Simulation summary

formula; symmetry; functional; result; experiment
AgYSe₂; R3̄m, No. 166; r²SCAN; "calculated density 6.10 g cm⁻³; formation energy ΔE_cp relative to the most competing phases 39 meV/atom; cohesive energy 4.41 eV per atom"; AgYSe2 (orthorhombic, AgErSe2 type, P212121): density 5.79 g/cm³ (X-ray density)
rhodium(III) oxide; Ia3̄, No. 206; r²SCAN; cell volume per atom 10.9 Å³ per atom; -
FeCr2Se4; C2/m; r²SCAN; cell volume per atom 19.6 Å³ per atom; -
potassium bromate; R3m, No. 160; HSE06; calculated band-gap energy 5.00 eV; -